Calculated properties

scandium indium sulfide (Sc<sub>2</sub>InS<sub>4</sub>) (Fd-3m), (111) facet by DFT (r2SCAN) -> γ<sub>surf</sub> 0.47 J/m²
TaNbRe intermetallic (I4mm), (105) facet by DFT (PBEsol) -> γ<sub>surf</sub> 3.27 J/m²
copper tungsten oxide (Cu<sub>4</sub>WO<sub>5</sub>) (I-4), (301) facet by r²SCAN+U (remark: may be polar) -> γ<sub>surf</sub> 0.62 J/m²
MnAlNbO5 (P-1), (01-2) surface by r²SCAN+U -> γ<sub>surf</sub> 0.91 J/m²